Within DFT-PBEsol, Ge in place of Cu at a Σ5 symmetric tilt grain boundary in FCC Cu (boundary plane (310), tilt axis [001]) (GB coverage of one Ge atom per 0.20 nm², uniaxial strain along the GB normal at 0 K with no lateral strain, 40-site bicrystal supercell, shortest dimension 3.6 Å, 12 Å between GBs, zero strain at the solute-free bicrystal length, positive in tension) is found to have a stress along the loading direction at 0% strain of -2.1 GPa, a stress along the loading direction at 3% strain of 3.7 GPa, a stress along the loading direction at 6% strain of 8.3 GPa, a stress along the loading direction at 9% strain of 11.8 GPa, a stress along the loading direction at 12% strain of 14.2 GPa and a stress along the loading direction at 15% strain of 14.8 GPa.
PtAl₂ (space group #225) (CaF2-type, [100] compression, all other stresses relaxed to zero) was studied in DFT-r2SCAN, where its ε_trans (⊥ load, ⊥ [010]) at ε_axial = −0.8% equals 0.3 %, its ε_trans (⊥ load, ⊥ [010]) at ε_axial = −2% equals 0.8 %, its ε_trans (⊥ load, ⊥ [010]) at ε_axial = −4% equals 1.5 %, its ε_trans (⊥ load, ⊥ [010]) at ε_axial = −6% equals 2.3 %, its ε_trans (⊥ load, ⊥ [010]) at ε_axial = −8% equals 3.0 % and its ε_trans (⊥ load, ⊥ [010]) at ε_axial = −10% equals 3.8 %.
Within r²SCAN+rVV10, non-polar orthorhombic (Pbcn) Hf0.5Zr0.5O2 with Sc on 6.25% of the cation sites and W on 3.12% of the cation sites (stress-free, one quasi-random Zr15Hf14Sc2WO64 cell) is found to have a volume per cation of 36.50 Å³.
CH₂CC* on Al-terminated NiAl(100) was studied in rev-vdW-DF2, where its minimum bond length from adsorbed-species carbon to surface aluminum equals 1.95 angstrom, its minimum bond length from adsorbed-species carbon to surface nickel equals 2.34 angstrom, its C–C bond length in the adsorbate equals 1.42 angstrom and its max. C-H bond length (adsorbate) equals 1.10 angstrom.
Within ωB97M-V//ωB97X-D3(BJ), the gas-phase dissociation NbF5(py)⁻ → NbF4(py) + F⁻ (py: pyridine) (remark: not checked against measurements) is found to have a D(0 K) of 3.38 eV.
Within r²SCAN+rVV10, the band of the antisymmetric Hf-N stretch of N bonded to two C and Hf (mixed with the rock of CH3 bonded to N; symmetric N-C stretch of CH3 bonded to N; one mode per cell) at the reacting site after the step La-O-H* + Hf(NMe2)4 → La-O-Hf(NMe2)3* + HNMe2 (earlier: LaCp3 binds at O-H and loses Cp as CpH, then H2O replaces the grafted group's Cp with OH, releasing CpH (twice)) on Q³ α-cristobalite SiO₂(101) surface (4.9 SiOH nm⁻²) (1.6 nm² supercell) (remark: such values missed their lab check in r2SCAN+rVV10; other bonds also changed, which the equation doesn't show; the product may have lower forms) is found to have a harmonic wavenumber of 540 cm-1 and a harmonic frequency of the deuterated isotopologue (D replacing H) of 480 cm-1.
COOH* dissociation to CO₂* + H* at the (100) surface of rhodium was studied in optB88-vdW//rev-vdW-DF2 (remark: not checked against measurements), where its reaction energy with each species adsorbed separately equals 0.09 eV.
the reactant complex of the gas-phase abstraction Rh(EtCp)(CO)2 + Cl → Rh(cyclo[C(CHCH3)CHCHCHCH])(CO)2 + HCl (multiplicity = 2) was studied in ωB97X-D3(BJ), where its C-H internuclear distance for the bond broken in going from reactants to products equals 1.10 angstrom, its Mayer bond index of the C-H bond that the reaction cleaves equals 0.92, its d(Cl–H) for the bond formed by the reaction equals 2.79 angstrom and its Cl-H Mayer bond order (bond formed by the reaction) equals 0.00.
Within r²SCAN ΔSCF, a vacancy–scandium defect pair (Vac_N–Sc_Al) in AlN (charge +1, atom: N with 3 Al at 1.87 to 1.88 Å and 1 Sc at 2.02 Å, 2.0 Å from the defect) (remark: such values missed their lab check) is found to have an EB(N 1s) − EB(N 1s, perfect crystal) of 0.13 eV, an initial-state component of the nitrogen 1s XPS chemical shift, referenced to the defect-free host of 0.32 eV and a final-state term of the N 1s CLS (referenced to the defect-free bulk) of -0.19 eV.
Oxygen at the fluorine position in fluorite CaF₂ (spin state with total moment 0 μB for defect charge +1 and 1 μB for defect charge 0) was studied in DFT-r2SCAN (remark: such values missed their lab check), where its lattice relaxation energy in charge state 0, starting from the relaxed structure of charge state +1 equals 5.19 eV.
Within rev-vdW-DF2, an ordered monolayer of the phosphonic acid C12H24F3O3P (R-PO(OH)2 → RPO3H* + ½ H2, R = 12,12,12-trifluorododecyl) on Ir(111) (clean surface) (3.93 molecules per square nanometre, with 1 in the computational cell) (remark: this kind of calculation missed its lab check; such changes were mostly too negative) is found to have a coating-induced work function change of -1.09 eV.
the reaction MoO2(acac)2* → MoO2(acac)* + acac* on Mo(321) precovered with 5.4 CO per nm² (1.67 nm² cell, acac: acetylacetonate) was studied in harmonic transition-state theory on optB88-vdW//rev-vdW-DF2 (remark: the same calculation in rev-vdW-DF2 missed its lab check on clean surfaces' barriers; the surface itself rearranges; the layer rearranges into a higher form than its reference, and a lower one may exist; DFT didn't follow the whole path; may be too fast, as any rise to the separated fragments isn't counted), where its log10 kf(200 °C) in s⁻¹ equals 4.6, its log10 kf(300 °C) in s⁻¹ equals 6.1, its log10 kf(400 °C) in s⁻¹ equals 7.1 and its base-10 logarithm of the reaction probability per incident gas molecule at 300 °C, if not blocked by the layer equals 0.0.
Ge-doped AlAs (F-43m, 6.25% of As sites substituted, 1.4×10²¹ cm⁻³) (neutral dopants in a periodic supercell, undoped r2SCAN lattice parameters, without SOC) was studied in HSE06 on r²SCAN geometries (remark: not checked against measurements), where its VBM shift upon doping, with host-core alignment equals 0.293 eV, its unfolded spectral weight of the valence band maximum equals 83 %, its proportion of the VBM wavefunction residing on Ge equals 17 %, its conduction-band shift ΔEc relative to the undoped crystal, aligned at the host cores equals 0.063 eV, its unfolded spectral weight of the conduction band minimum equals 99 % and its percentage contribution of germanium to the conduction band minimum (CBM) equals 2.2 %.
Within TASK on r²SCAN geometries, wurtzite-phase CdSe (P6_3mc) with an Cl concentration of 4.9×10²⁰ cm⁻³ (2.78% of the Se sites) (periodically repeated neutral impurity, at the pure host's r2SCAN+rVV10 lattice constants, SOC not included) (remark: the same calculation in HSE06 missed its lab check) is found to have a Fermi energy measured from the top of the valence band of 2.970 eV, an energy upshift ΔE of the fundamental absorption edge of 1.033 eV, an electron optical effective mass of 0.346 m0 and an unscreened Drude plasma energy of 1.40 eV.
The band of the Si-N stretch of NH2 bonded to Si (mixed with the motion of the slab's own bonds; 4 modes per cell) at the reacting site before the step N-H* + HfCl4 → N-HfCl3* + HCl on β-Si3N4(0001) with 6.0 NH2 and 6.0 NH per nm² (1.5 nm² cell) was studied in DFT-PBEsol (remark: such values missed their lab check in r2SCAN+rVV10), where its harmonic freq. (intensity-weighted avg.) equals 821 cm-1.
a 3-layer stack of α-In2Se3-type Ga2Se3 (fourfold side down) in AbBcA BaAcB AbBcA stacking (site order: bottom to top, uppercase = anion) was studied in r²SCAN+rVV10 (remark: not checked against measurements; rough, as the gap is nearly or fully closed), where its site-averaged electrostatic potential difference φ_2 − φ_1 (layers indexed bottom to top) equals -744.3 mV, its areal density of electrons transferred upward from layer 1 to layer 2 equals -13.46 ×10¹² cm⁻², its site-averaged electrostatic potential difference φ_3 − φ_2 (layers indexed bottom to top) equals -711.6 mV and its areal density of electrons transferred upward from layer 2 to layer 3 equals -13.89 ×10¹² cm⁻².
Within r²SCAN+rVV10, 4H-SiC(0001) with each top Si singly capped by H, 1.0 H per nm² of which are replaced by I (surface unit cell of 0.98 nm²) (remark: from a provisional projection; on the hexagonally stacked one of this polytype's two terraces) is found to have a mean ICOHP of the intact Si–C back bonds before modification, for surface Si bonded to 1 I of the added atoms of -7.02 eV and a final-state average ICOHP of the unbroken back bonds to C of surface Si atoms having 1 added I neighbors of -7.13 eV.
Within DFT-r2SCAN, a nitrogen–nitrogen defect pair (Nᵢ–Nᵢ) in GaN (charge 0, C1 symmetry, local vibrational mode: the highest of 7 found about its light atoms, shared by the defect's N and N) is found to have a ¹⁴N → ¹⁵N isotope shift of the harmonic frequency with both defect N atoms substituted of -52.5 cm-1.
Within LAK on r²SCAN geometries, an O atom (bonded to 1 In, 2 Ga and 1 Zn; 3.74 Å from the defect) at an O vacancy holding one H (charge -1; as H on metal; the missing O was bonded to 1 In, 1 Ga and 2 Zn; nearest metals In at 1.6 Å, Ga at 1.6 Å, Zn at 2.5 Å, Ga at 2.9 Å and Zn at 2.9 Å) in amorphous In-Ga-Zn oxide (In:Ga:Zn = 1:1:2) (remark: such values missed their lab check; a learned potential made the glass; metals trap two of the electrons, and in HSE06 such forms are almost never as stable as charge +1) is found to have a ¹⁷O C_Q of 2.23 MHz.
polar orthorhombic (Pca21) HfO₂ with Al on 3.12% of the cation sites and H on 1.56% of the anion sites (no applied stress, one SQS realization with cell contents Hf₃₁AlO₆₃H) was studied in DFT-PBEsol (remark: not checked against measurements), where its cell length a equals 5.226 angstrom, its b lattice parameter equals 5.004 angstrom and its c equals 5.024 angstrom.
A vacancy–magnesium defect pair (Vac_Ga–Mg_Ga) in monoclinic Ga₂O₃ (Ga sites: CN = 4 to O, d_avg = 1.84 Å, and CN = 4 to O, d_avg = 1.84 Å, M = 2 μB (q = +2), 1 μB (q = +1)) was studied in DFT-HSE06 (remark: the same atoms are lower as another defect), where its mass-weighted structural difference ΔQ = (Σ mi ΔR_i²)^½ between charge states +2 and +1 equals 2.53 amu^½ Å and its ΔR_max between charge states +2 and +1 equals 0.13 angstrom.
Ruthenium at the zirconium position in monoclinic ZrO₂ (space group #14) (charge +2, spin 1, about C1 symmetry, nucleus: O with 1 Ru at 1.84 Å and 2 Zr at 2.29 to 2.30 Å, 1.84 Å from the atom with the most spin) was studied in PBEsol on HSE06 geometries (remark: the ground state is unsure), where its isotropic hyperfine interaction with the oxygen-17 nucleus equals -5.77 MHz, its anisotropic ¹⁷O hyperfine coupling constant b (A∥ = a + 2b) equals -11.0 MHz, its ¹⁷O quadrupole coupling constant equals -4.80 MHz and its net spin within the atom's Voronoi cell equals 0.186 electrons.
Within RPBE on r²SCAN geometries, an excess Re atom in non-crystalline W₅₀Si₂₀N₃₀ (relaxed from the largest voids, site-averaged) (remark: not checked against measurements; a learned potential made the glass; an estimate, as the glass settled further at some sites) is found to have a formation energy in the Re-rich limit (bulk Re reference) of 0.97 eV.
An I atom (bonded to Si of the surface) of reacted SiH2I2 (split into FH2ISi (with F from the slab, with no bond to the surface) and I (on Si)) on Si(100)-(2×1) with two F atoms per dimer, one at each end (at a coverage of 0.85/nm²) was studied in PBEsol ΔSCF on r²SCAN+rVV10 geometries (remark: not checked against measurements; other products may be lower), where its chemical shift ΔEb of the iodine 3d5/2 binding energy relative to iodine bonded to silicon in SiH₂I₂ vapour equals -0.95 eV.